Calculated properties

1. HfPtSi [F-43m]: PET-OMAD-S (machine-learned potential) shear modulus (Hill average) 59.60 GPa, Young's modulus (Hill average) 158.5 GPa, energy relative to the Pnma structure 123.0 meV/atom, Poisson's ratio (Hill average) 0.330, longitudinal speed of sound in a polycrystal 4.406 km/s, transverse speed of sound in a polycrystal 2.219 km/s